First-principles data

r²SCAN run on a-InGaZnO₄ obtained at a quenching rate of 270 K ps⁻¹, O atom (bonded to 4 Zn; 3.50 Å from the defect) at an O vacancy (charge +2; the missing O was bonded to 1 In, 1 Ga and 2 Zn; nearest metals Zn at 1.6 Å, In at 2.3 Å, Zn at 2.3 Å, Ga at 2.7 Å and In at 3.4 Å) (remark: not checked against measurements; a learned potential made the glass; without the cell's charged background, about 0.2 eV higher per unit of positive charge; with the core hole its sign may differ) finished: initial-state O 1s core-level binding energy shift relative to the O average in the defect-free film = -0.06 eV, ΔE_B(O 1s, initial state) with respect to the same site in the defect-free cell = -0.50 eV
r2SCAN+rVV10 run on slab model of the monoclinic ZrO₂ (011) surface (P21/c, free-standing, 8 cation layers), NH substituted for O on both faces, 3 per face per 38 Å² cell (remark: not checked against measurements) finished: ECoN in cation layer 1 from the surface (mean of both sides) = 5.3, ECoN in cation layer 2 from the surface (mean of both sides) = 6.3, ECoN in cation layer 3 from the surface (mean of both sides) = 6.7, ECoN in cation layer 4 from the surface (mean of both sides) = 6.7
transition-state theory on rev-vdW-DF2//r2SCAN+rVV10 run on OH-terminated amorphous SiO₂ (4.1 OH nm⁻²), reaction O-H* + HfCl4 → O-HfCl3* + HCl at a full inhibitor layer of 1,2,4-triazole (bound by triazole + OH* → C2H2N3* + H2O; 3.4 per nm²), A = 1.45 nm², P = 10 Pa (remark: not checked against measurements; one patch of a glass that a learned potential made; the slab has a lower form; with estimated vibrations) finished: log10[k(250 °C)/s⁻¹] for the adsorbed precursor state reacting = -9.9
ωB97M-V//ωB97X-D3(BJ) run on the gas-phase dissociation AlCl2(NEt2)⁺ → AlCl(NEt2)⁺ + Cl (remark: not checked against measurements) finished: E_diss at 0 K = 3.44 eV
r2SCAN + T-matrix and Boltzmann transport run on c-Si, substitutional Pt atom (Pt_Si), q = +1, 1 unpaired spin, defect density 1e20 cm⁻³, without phonon-carrier scattering (remark: this method missed its lab check on dopants that give free carriers; leaves out scattering by the defect's spin or reorientation; rough, as its electronic state depends on the k-points) finished: LTC at 300 K with the defect modelled solely by its mass difference ΔM = 59.0 W m-1 K-1, phonon thermal conductivity at 300 K with defect-induced force-constant changes but no mass difference = 60.8 W m-1 K-1
r²SCAN run on alpha-Al₂O₃, Si on the O site (Si_O) finished: silicon Bader net charge at a total defect charge of -2 = -2.74 e
harmonic transition-state theory on optB88-vdW//rev-vdW-DF2 run on reaction (MeCp)* + O* → cyclo[C(CH2)CHCHCHCH]* + OH* on Ru(0001) (remark: the same calculation in rev-vdW-DF2 missed its lab check on barriers) finished: log10(k_f/s⁻¹) at 200 °C, per site at unit coverages = -0.1, log10(k_f/s⁻¹) at 300 °C, per site at unit coverages = 2.1, log10(k_f/s⁻¹) at 400 °C, per site at unit coverages = 3.7, base-10 logarithm of the per-site reverse rate constant in s⁻¹ at 300 °C and unit coverages = 3.8
HSE06 run on N dangling bond (backed by two Si) near the interface of Si₃N₄ on the polar faces of GaN, 3.4 Å deep in a-Si₃N₄ on N-face GaN (0001̄), interface 2 (remark: one site in one model; the defect moves or rebonds away from this site) finished: total spin magnetization in charge state +1 = 0.00 μB, length of the shortest bond formed by the N atom, with N, in the +1 charge state = 1.527 Å, IAO charge on the nitrogen atom (q = +1) = -0.70 e
HSE06+rVV10 on r2SCAN+rVV10 geometries run on individual Li atom on a free-standing 1H-MoS₂ monolayer in which O occupies one S site of the upper S plane (remark: not checked against measurements) finished: out-of-plane diffusion barrier across the sheet from the top side, from the landing site = 4.69 eV, E_a for penetration of the sheet from below, from the landing site = 4.26 eV
RPBE run on RuAl (Pm3̄m), under (110)[001] shear, all other stress components relaxed (remark: past the first instability in r2SCAN) finished: τ_true at shear strain γ = 21% = 16.2 GPa, τ_true at shear strain γ = 24.5% = 16.0 GPa, τ_true at shear strain γ = 28% = 15.6 GPa
B2GP-PLYP-D3(BJ)//ωB97X-D3(BJ) run on gaseous SiMe(NC4H8), name: methyl(pyrrolidino)silicon (remark: not checked against measurements; more diffuse functions might bind the anion more; the ion is at best metastable) finished: electron affinity (adiabatic) = -0.16 eV, vertical detachment energy of the anion = 0.15 eV
r2SCAN+rVV10 run on slab model of the orthorhombic Pca21 HfO₂ (111) surface (free-standing, 5 cation layers), polar direction c, N-for-O substitution on the positive side and F-for-O on the negative side, each at 1 per 45 Å² (remark: not checked against measurements) finished: surface energy (mean of both faces, relative to the crystal and free HF and NH3 and H2O at 0 K) = 1.79 J m-2, energy relative to the bulk monoclinic (P21/c) phase and free HF and NH3 and H2O at 0 K = 545.7 meV per cation, total energy of the corresponding bulk phase relative to the bulk m-phase (P21/c) = 44.8 meV per cation, energy change from the bare film (per pair of charges put on the faces, taking up HF and NH3 and giving off H2O, negative if favorable) = 0.133 eV, E_vac(P+ face) − E_vac(P− face) = -0.38 eV, Δ(E_vac − E_VBM) relative to the bare film (bulk VBM, mean of the two faces) = -0.32 eV
LDA run on layered Y-doped Pca2₁ ZrO₂, Y on 6.25% of cation sites filling adjacent cation planes ⊥ b in turn, with compensating vacancies on 1.56% of O sites, uniform switching with interconversion of polar and spacer layers, Zr₃₀Y₂O₆₃ supercell, no external stress (remark: the same calculation in r2SCAN+rVV10 missed its lab check; real films switch at far lower fields) finished: intrinsic coercive field for forward switching, from the steepest slope of the energy path = 9.5 MV/cm, intrinsic E_c from the steepest slope of the path (backward) = 8.1 MV/cm
harmonic transition-state theory on rev-vdW-DF2 run on dissociation of C₂H₅* into C₂H₄* and H* on the Al-terminated θ-CuAl₂(001) surface precovered with 10.9 O atoms/nm², slab area 1.46 × 10⁻¹⁴ cm² per cell (remark: this method missed its lab check on clean surfaces' barriers; the surface itself rearranges; the layer rearranges into a higher form than its reference, and a lower one may exist; the layer has a lower arrangement that the search missed; may include a further rebuilding of the surface) finished: base-10 logarithm of the per-site reverse rate constant in s⁻¹ at 300 °C and unit coverages = 8.4
B2GP-PLYP-D3(BJ)//ωB97X-D3(BJ) run on gas-phase dissociative ionization e⁻ + SiMe3(OCH2CF3) → SiMe2(OCH2CF3) + CH3⁺ + 2 e⁻ (remark: not checked against measurements) finished: 0 K thermochemical threshold energy = 13.68 eV
r2SCAN molecular dynamics run on graphite(0001), one impact of a neutral 30 eV Ar atom, incident along the normal, on a line that passes 0.08 Å from C at the top and 1.36 Å from C at the top, slab at 0 K, depths below the host's highest atom, negative above it (remark: one trajectory, not a mean) finished: kinetic energy of the substrate at t = 1.1 fs = 0.00 eV, kinetic energy of the substrate at t = 6.5 fs = 0.00 eV, kinetic energy of the substrate at t = 12 fs = 0.05 eV, kinetic energy of the substrate at t = 17.9 fs = 1.30 eV, kinetic energy of the substrate at t = 22.5 fs = 5.14 eV, kinetic energy of the substrate at t = 29.4 fs = 11.39 eV
r2SCAN molecular dynamics run on initially bare TiN(100), then modified (added Cl: 8.4 per nm²), recoil ejection of Cl from the surface, kick along the outward normal to the Cl atom, which has 1 Cl-Ti bond to the surface and is outermost, 0.71 nm² cell at 0 K, one trajectory after a recoil of 3.678 eV finished: pull-back force on Cl at 13.73 fs = 2.31 eV/Å, pull-back force on Cl at 26.57 fs = 1.83 eV/Å, pull-back force on Cl at 46.21 fs = 1.17 eV/Å, pull-back force on Cl at 71.48 fs = 0.47 eV/Å
LC-ωPBE-D3(BJ)/SMD//B3LYP-D4 with no outer waters run on displacement of one H₂O from aqueous [Au(H₂O)₄]³⁺ by Br⁻ to form [AuBr(H₂O)₃]²⁺ (remark: the same calculation in ωB97M-V/SMD missed its lab check; the method's mean absolute error on like measurements is 8.8 log units) finished: log stability constant (log₁₀ K) at 25 °C = 26.6
ωB97X-D3(BJ) run on gaseous SiF2(OSiH3)⁻, singlet, anion of: difluoro(siloxo)silicon finished: zero-point vibrational energy (ZPVE) = 0.943 eV, harmonic wavenumber of the lowest-frequency vibration = 47 cm-1, highest harmonic frequency = 2212 cm-1
r²SCAN run on 4H-SiC (P6₃mc), W on the Si site (W_Si), Si(k) site, total magnetization 1 μ_B (q = +1) and 2 μ_B (q = 0) (remark: from an extrapolated curve; such barriers missed their lab check, and real ones can be far lower) finished: classical hole-capture energy barrier from the crossing of the configuration-coordinate curves, initial charge 0 = 0.84 eV
transition-state theory on rev-vdW-DF2//r2SCAN+rVV10 run on bare Cu(111) surface, reaction Ru(EtCp)2 → Ru(EtCp)* + EtCp* (Ru(EtCp)2 = bis(ethylcyclopentadienyl)ruthenium) at a full inhibitor layer of methanesulfonic acid (bound by MeSO3H → CH3SO3* + ½ H2; 5.4 per nm²), less one molecule per cell,, A = 1.48 nm², P = 10 Pa (remark: not checked against measurements; a surface atom is drawn up, over an unknown barrier; from a constrained structure, not a true saddle; the inhibitors move aside, over an unknown barrier; the reference layer relaxed to a lower form; with estimated vibrations) finished: log10[k(250 °C)/s⁻¹] for the adsorbed precursor state reacting = -11.8
r2SCAN+rVV10 run on regular Hf–O bond near the interface between amorphous InGa₃Zn₂O₈ and amorphous HfO₂ on top of it, 3.0 Å into the amorphous HfO2 from interface 1, total charge 0, reaction: Hf-O + H2 → Hf-H + H-O (remark: one path at one site in one model; the products have a lower arrangement; not checked against measurements) finished: E_FS − E(site⁰) − E(H₂, gas) = 1.27 eV
r2SCAN+rVV10 with HSE06 band edges run on 2H-WS₂, C on the S site (C_S) (remark: such peaks were too low in GaN) finished: PL peak position for radiative electron capture by the 0 charge state = 0.86 eV
PBEsol run on rutile TiO2 with 2 Y for Ti and 1 Mo for Ti in 8 formula units, lowest arrangement found, stress-free, space group Imm2, the ideal rutile cell's axes a ≤ b (remark: not checked against measurements; the cell is polar, so this may be a frozen ferroelectric's response; undoped rutile TiO2 comes out much too soft; includes local shifts around the defects) finished: P_ion (formal charges) = 15.6 μC cm⁻²